First-principles data

crystal, case, method, remark, result
polar orthorhombic (Pca21) HfO2 with Ag on 6.25% of the cation sites and compensating vacancies on 4.69% of the O sites, "at zero stress, single quasirandom Hf30Ag2O61 supercell without domain walls, tensor axes: 1 long axis, 3 along P (P = 0 in fluorite)", HSE, not checked against measurements, "effective d33,f of a film clamped by its substrate, along c -1.42 pm/V"
"polar orthorhombic (Pca21) Hf0.5Zr0.5O2 with Al on 6.25% of the cation sites, Ti on 3.12% of the cation sites and compensating vacancies on 1.56% of the O sites", "stress-free, one quasi-random Zr15Hf14Al2TiO63 cell, single domain, axis 1 the long one and 3 along the polarization as counted from fluorite", DFT-LDA, not checked against measurements, "effective d33,f of a film clamped by its substrate, along c -3.50 pm/V"
polar orthorhombic ZrO2 (space group Pca2_1) with 3.12% of the cations replaced by Si and 3.12% by Ce, "at zero stress, single quasirandom Zr30SiCeO64 supercell without domain walls, tensor axes: 1 long axis, 3 along P (P = 0 in fluorite)", r²SCAN, not checked against measurements, "effective d33,f of a film clamped by its substrate, along c -4.74 pm/V"
cadmium-doped wurtzite ZnO (8.33% of cation sites), "(0001) film, equibiaxial strain -2%, one SQS realization (Zn44Cd4O48), single polarization domain", DFT-LDA, the same calculation in r2SCAN+rVV10 missed its lab check, "substrate-clamped piezoelectric constant d33,f in the out-of-plane direction 4.22 pm/V"
polar orthorhombic (Pca21) ZrO2 with Y on 12.5% of the cation sites and compensating vacancies on 3.12% of the O sites, "(001) layer strained biaxially by -2%, random alloy modelled by a single Zr28Y4O62 SQS, no domain walls, long axis as 1 and polarization direction as 3, fluorite taken as the nonpolar reference", r²SCAN, not checked against measurements; a more distorted form of the stress-free polar phase is lower; linear only in small strains; functionals disagree widely, "substrate-clamped piezoelectric constant d33,f in the out-of-plane direction 0.69 pm/V"
polar orthorhombic (Pca21) ZrO2 with Nd on 6.25% of the cation sites and compensating vacancies on 1.56% of the O sites, "(111) layer strained biaxially by +2%, random alloy modelled by a single Zr30Nd2O63 SQS, no domain walls, long axis as 1 and polarization direction as 3, fluorite taken as the nonpolar reference", GGA-PBEsol, not checked against measurements, "substrate-clamped piezoelectric constant d33,f in the out-of-plane direction 0.06 pm/V"
polar orthorhombic ZrO2 (space group Pca2_1) with 6.25% of the cations replaced by Y and 6.25% by V, "at zero stress, single quasirandom Zr28Y2V2O64 supercell without domain walls, tensor axes: 1 long axis, 3 along P (P = 0 in fluorite)", r²SCAN+rVV10, not checked against measurements; functionals disagree widely, "effective d33,f of a film clamped by its substrate, along c -9.80 pm/V"